DFT results

Q: What does MACE-MPA-0 (machine-learned potential) give for a neutral P vacancy (V<sub>P</sub>) (site 1 of 2) in Al<sub>5</sub>P<sub>2</sub>Sb<sub>3</sub> in R3m (70-atom cell, from the pure elements)?
A: The E<sub>form</sub> is 2.7 eV.

Q: What does PET-OMAD-S (machine-learned potential) give for a neutral Au self-interstitial (Au<sub>i</sub>) in AuSbTe<sub>2</sub> in Cmmm (32-atom cell, from the pure elements)?
A: The E<sub>form</sub> is 1.3 eV.

Q: What does r2SCAN+D3(BJ) give for a neutral In vacancy (V<sub>In</sub>) (6-fold site) in In<sub>3</sub>Sn<sub>3</sub>Se<sub>8</sub> in R-3m (28-atom cell, from the pure elements) (remark: doubtful: it includes the strain energy of another functional's geometry)?
A: The E<sub>form</sub> is 1.8 eV.

Q: What does LDA give for neutral Sc on the vanadium site (Sc<sub>V</sub>) in ScV<sub>2</sub>Ga<sub>4</sub> in I4/mmm (28-atom cell, from the pure elements) (remark: doubtful: it includes the strain energy of another functional's geometry)?
A: The E<sub>form</sub> is -0.2 eV.